We ran DFT-LDA on orthorhombic ordered Hf<sub>0.5</sub>Ti<sub>0.5</sub>OsAs (Amm2) (-0.5% biaxial strain in the (100) plane) and found that its longest As–neighbour distance in the first coordination sphere is 2.804 angstrom and its out-of-plane strain normal to (100) is 0.538 %.
We ran DFT (PBEsol) on TlInAsBr (Fmmm) and found that its longest As–neighbour distance in the first coordination sphere is 2.648 angstrom.
We ran DFT (PBE) on orthorhombic AsClCuGa (I2<sub>1</sub>2<sub>1</sub>2<sub>1</sub>) (at 2 GPa) and found that its longest As–neighbour distance in the first coordination sphere is 2.387 angstrom and its volumetric strain is -4.993 %.
When monoclinic ordered GaP<sub>0.25</sub>As<sub>0.75</sub> (Pc) (+3% biaxial strain in the (010) plane) is calculated with DFT (PBEsol), the longest As–neighbour distance in the first coordination sphere is 2.516 angstrom and the out-of-plane strain normal to (010) is -1.408 %.
When orthorhombic gallium aluminum arsenide Ga<sub>2</sub>AlAs<sub>3</sub> (Imm2) (+1.6% uniaxial strain along [010]) is calculated with DFT (PBEsol), the longest As–neighbour distance in the first coordination sphere is 2.480 angstrom and the average transverse strain is -0.406 %.
When MnP-type cobalt arsenide (+1.5% biaxial strain in the (001) plane) is calculated with DFT (PBE), the longest As–neighbour distance in the first coordination sphere is 2.499 angstrom and the out-of-plane strain normal to (001) is -1.586 %.
We ran DFT (PBEsol) on orthorhombic ordered In<sub>0.5</sub>Al<sub>0.5</sub>As<sub>0.5</sub>P<sub>0.5</sub> (Pmm2) (-2% biaxial strain in the (001) plane) and found that its longest As–neighbour distance in the first coordination sphere is 2.584 angstrom and its out-of-plane strain normal to (001) is 2.162 %.
We ran DFT (PBEsol) on monoclinic Al<sub>2</sub>As<sub>5</sub>BIn<sub>2</sub> (Cm) (-1% biaxial strain in the (001) plane) and found that its longest As–neighbour distance in the first coordination sphere is 2.628 angstrom and its out-of-plane strain normal to (001) is 0.889 %.
When LiFe2ZnAs2 (Pmma) (+1% biaxial strain in the (001) plane) is calculated with DFT (PBEsol), the longest As–neighbour distance in the first coordination sphere is 2.804 angstrom and the out-of-plane strain normal to (001) is -0.736 %.
When monoclinic ordered In<sub>0.25</sub>Ga<sub>0.75</sub>As (Cm) (-0.8% biaxial strain in the (100) plane) is calculated with DFT (PBE), the longest As–neighbour distance in the first coordination sphere is 2.638 angstrom and the out-of-plane strain normal to (100) is 0.344 %.
When orthorhombic gallium aluminum arsenide GaAl<sub>2</sub>As<sub>3</sub> (Imm2) (+2% biaxial strain in the (001) plane) is calculated with DFT (PBEsol), the longest As–neighbour distance in the first coordination sphere is 2.484 angstrom and the out-of-plane strain normal to (001) is -2.024 %.
We ran DFT (PBEsol) on monoclinic ordered GaAs<sub>0.75</sub>Sb<sub>0.25</sub> (Cm) (+1.5% biaxial strain in the (001) plane) and found that its longest As–neighbour distance in the first coordination sphere is 2.504 angstrom and its out-of-plane strain normal to (001) is -1.177 %.
We ran DFT (PBE) on γ-lithium arsenate (Pnma) (-1.5% biaxial strain in the (001) plane) and found that its longest As–neighbour distance in the first coordination sphere is 1.728 angstrom and its out-of-plane strain normal to (001) is 1.167 %.
When Nb2AsP (Pc) (-3% biaxial strain in the (001) plane) is calculated with DFT (PBEsol), the longest As–neighbour distance in the first coordination sphere is 2.583 angstrom and the out-of-plane strain normal to (001) is 3.256 %.
We ran DFT (r2SCAN) on triclinic Al<sub>2</sub>As<sub>3</sub>Ga<sub>4</sub>P<sub>3</sub> (P1) (-2% uniaxial strain along [010]) and found that its longest As–neighbour distance in the first coordination sphere is 2.451 angstrom and its average transverse strain is 0.468 %.
When monoclinic sodium scandium manganese arsenide NaScMn<sub>4</sub>As<sub>4</sub> (C2/m) (-1% biaxial strain in the (010) plane) is calculated with DFT (PBEsol), the longest As–neighbour distance in the first coordination sphere is 2.998 angstrom and the out-of-plane strain normal to (010) is 1.015 %.
When orthorhombic calcium indium arsenide Ca<sub>3</sub>In<sub>2</sub>As<sub>4</sub> (Pnnm) (-3% biaxial strain in the (010) plane) is calculated with DFT (PBEsol), the longest As–neighbour distance in the first coordination sphere is 3.194 angstrom and the out-of-plane strain normal to (010) is 1.889 %.
We ran DFT (PBE) on orthorhombic ordered In<sub>0.5</sub>Ga<sub>0.5</sub>P<sub>0.5</sub>As<sub>0.5</sub> (Pmm2) and found that its longest As–neighbour distance in the first coordination sphere is 2.634 angstrom.
When orthorhombic AsFSn<sub>2</sub> (Pmn2<sub>1</sub>) (at 1 GPa) is calculated with rev-vdW-DF2, the longest As–neighbour distance in the first coordination sphere is 2.778 angstrom and the volumetric strain is -3.515 %.
We ran DFT (PBEsol) on monoclinic ordered Na<sub>0.5</sub>Li<sub>0.5</sub>AsSe<sub>2</sub> (Cm) (+1% uniaxial strain along [010]) and found that its longest As–neighbour distance in the first coordination sphere is 2.822 angstrom and its average transverse strain is -0.243 %.
When monoclinic niobium molybdenum arsenide NbMo<sub>3</sub>As<sub>4</sub> (Pm) (+0.5% biaxial strain in the (001) plane) is calculated with DFT (PBEsol), the longest As–neighbour distance in the first coordination sphere is 3.001 angstrom and the out-of-plane strain normal to (001) is -0.493 %.
We ran DFT (PBE) on orthorhombic yttrium gallium indium arsenide Y<sub>2</sub>GaIn<sub>2</sub>As (Amm2) and found that its longest As–neighbour distance in the first coordination sphere is 3.281 angstrom.
We ran DFT (PBEsol) on orthorhombic As<sub>3</sub>BiGa<sub>4</sub> (Pmm2) (at 6 GPa) and found that its longest As–neighbour distance in the first coordination sphere is 2.420 angstrom and its volumetric strain is -7.908 %.
We ran DFT (PBE) on orthorhombic ordered In<sub>0.6</sub>Al<sub>0.4</sub>As<sub>0.4</sub>Sb<sub>0.6</sub> (Imm2) (-1.5% biaxial strain in the (001) plane) and found that its longest As–neighbour distance in the first coordination sphere is 2.690 angstrom and its out-of-plane strain normal to (001) is 1.555 %.
We ran DFT (PBE) on Ga4PAs2Sb (Pm) (-3.6% biaxial strain in the (001) plane) and found that its longest As–neighbour distance in the first coordination sphere is 2.508 angstrom and its out-of-plane strain normal to (001) is 2.187 %.
When monoclinic AsGaIn<sub>3</sub>N<sub>3</sub> (Pm) (-2.4% uniaxial strain along [100]) is calculated with DFT (r2SCAN), the longest As–neighbour distance in the first coordination sphere is 2.497 angstrom and the average transverse strain is 0.768 %.
We ran DFT (PBE) on thortveitite-type magnesium pyroarsenate (-1% uniaxial strain along [100]) and found that its longest As–neighbour distance in the first coordination sphere is 1.740 angstrom and its average transverse strain is 0.287 %.
When monoclinic ordered In<sub>0.4</sub>Ga<sub>0.6</sub>P<sub>0.6</sub>As<sub>0.4</sub> (Cm) (-1.5% biaxial strain in the (100) plane) is calculated with DFT (PBE), the longest As–neighbour distance in the first coordination sphere is 2.661 angstrom and the out-of-plane strain normal to (100) is 0.938 %.
When orthorhombic As<sub>4</sub>B<sub>2</sub>Ba<sub>3</sub> (P2<sub>1</sub>2<sub>1</sub>2<sub>1</sub>) (+1% biaxial strain in the (010) plane) is calculated with DFT (PBEsol), the longest As–neighbour distance in the first coordination sphere is 1.874 angstrom and the out-of-plane strain normal to (010) is -0.774 %.
We ran DFT (r2SCAN) on ruthenarsenite (ruthenium arsenide) (-2% uniaxial strain along [001]) and found that its longest As–neighbour distance in the first coordination sphere is 2.567 angstrom and its average transverse strain is 0.907 %.
We ran DFT (PBE) on InHgAsS3 (Cc) (+1.5% biaxial strain in the (001) plane) and found that its longest As–neighbour distance in the first coordination sphere is 2.360 angstrom and its out-of-plane strain normal to (001) is -2.256 %.
We ran DFT (PBE) on monoclinic ordered In<sub>0.1</sub>Ga<sub>0.1</sub>Al<sub>0.8</sub>As (Cm) (+1% biaxial strain in the (100) plane) and found that its longest As–neighbour distance in the first coordination sphere is 2.654 angstrom and its out-of-plane strain normal to (100) is -0.557 %.